formula & space group & system & method & theoretical max. energy gap near E$_F$ [eV] & theoretical energy of the lowest unoccupied state relative to the highest occupied state [eV] & measured \\
\hline
Na$_2$PbCdCl$_6$ & R3 & neutral lead on the sodium site (site 2 of 2), supercell of 30 atoms & HSE & 4.060 & 0.000 & - \\
HfAuN & R$\bar{3}$m & - & vdW-DF2 & 0.381 & 0.381 & - \\
galena (PbS) & Fm-3m & - & revPBE0 & 1.407 & 1.407 & band gap = 0.4 eV (bulk) \\
MgPbBr$_4$ & P2/m & tin-for-lead substitution, 1 of 4 replaced & HSE06+D3(BJ) & 3.442 & 3.442 & - \\